Calculated properties

A free-standing 2D crystal of GaCuBr4 (ε_biax = +4% in plane) was studied in HSE, where its ionization energy equals 6.33 eV.

A free-standing 2D crystal of HfSeO was studied in r²SCAN (remark: doubtful), where its ionization energy equals 3.80 eV.

Within DFT-LDA, a free-standing 2D crystal of PtZrS2Se2 (remark: doubtful) is found to have an ionization energy of 5.53 eV.

A free-standing 2D crystal of MoWO6 was studied in PBEsol+U (remark: doubtful), where its ionization energy equals 8.20 eV.

A free-standing 2D crystal of PbCl2 was studied in r²SCAN, where its ionization energy equals 7.58 eV.

Within HSE, a free-standing 2D crystal of GeSe is found to have an ionization energy of 4.79 eV.

Within GGA-PBE, a free-standing 2D crystal of HfSe2 is found to have an ionization energy of 5.57 eV.

A sheet of SnSb2Te4 (+3% uniaxial strain in its plane, at right angles to a shortest lattice vector) was studied in DFT-LDA, where its ionization energy equals 5.12 eV.

Within HSE, a free-standing 2D crystal of WS2 (ε_biax = -2% in plane) is found to have an ionization energy of 6.01 eV.

Within HSEsol, a sheet of SnCdSSe (remark: doubtful) is found to have an ionization energy of 4.51 eV.

Within optB88-vdW, a free-standing 2D crystal of Cd2SSe (remark: doubtful) is found to have an ionization energy of 5.11 eV.

Within HSE06@PBE, a free-standing 2D crystal of AlSe (uniaxial ε = +1.5% along the shortest lattice translation) is found to have an ionization energy of 5.49 eV.

A sheet of Sn2Ge2P2IBr (+1.5% biaxial strain in its plane) was studied in GGA-PBEsol (remark: doubtful), where its ionization energy equals 5.35 eV.

A free-standing 2D crystal of NbLuN2Br2 was studied in GGA-PBEsol (remark: doubtful), where its ionization energy equals 6.72 eV.

Within WC, a free-standing 2D crystal of MoS2 (+1.5% in-plane uniaxial strain perpendicular to the shortest lattice vector) is found to have an ionization energy of 5.96 eV.

Within HSE06@PBE, a free-standing 2D crystal of Ga2SeS is found to have an ionization energy of 6.47 eV.

Within PBE0@PBE, a sheet of W2S3Se (+4% biaxial strain in its plane) (remark: doubtful) is found to have an ionization energy of 6.12 eV.

A free-standing 2D crystal of ZnO was studied in PBE+D3, where its ionization energy equals 4.15 eV.

A free-standing 2D crystal of SnO2 (keeping the PtO2 lattice) was studied in r²SCAN, where its ionization energy equals 8.97 eV.

A free-standing 2D crystal of GaSe (ε_biax = +2.25% in plane) was studied in SCAN, where its ionization energy equals 5.94 eV.

Within TPSS, a free-standing 2D crystal of Bi2Sb2SeS3Te2 (remark: doubtful) is found to have an ionization energy of 5.83 eV.

Within GGA-PBEsol, a free-standing 2D crystal of BiSbTe3 is found to have an ionization energy of 5.28 eV.

Within GGA-PBE, a free-standing 2D crystal of GeTe is found to have an ionization energy of 4.24 eV.

Within GGA-PBE, a free-standing 2D crystal of SnPbO2 (+0.5% in-plane uniaxial strain perpendicular to the shortest lattice vector) is found to have an ionization energy of 4.63 eV.

A free-standing 2D crystal of Hf2SSe3 was studied in HSE, where its ionization energy equals 6.28 eV.

A free-standing 2D crystal of AlTe was studied in HSE06@PBE, where its ionization energy equals 5.15 eV.

Within GGA-PBEsol, a sheet of CsF is found to have an ionization energy of 5.17 eV.

Within GGA-PBEsol, a free-standing 2D crystal of Ga2TeSe (remark: doubtful) is found to have an ionization energy of 5.43 eV.

Within GGA-PBE, a free-standing 2D crystal of GeSnS4 is found to have an ionization energy of 6.56 eV.

A sheet of W3S5Se (+0.75% uniaxial strain along a shortest lattice vector) was studied in GGA-PBE (remark: doubtful), where its ionization energy equals 5.45 eV.

A free-standing 2D crystal of InOCl was studied in optB88-vdW, where its ionization energy equals 7.89 eV.

Within HSE, a free-standing 2D crystal of BiSbSTe2 (ε_biax = +0.5% in plane) (remark: doubtful: the k-points may have missed a band edge, or a crossing of bands) is found to have an ionization energy of 5.59 eV.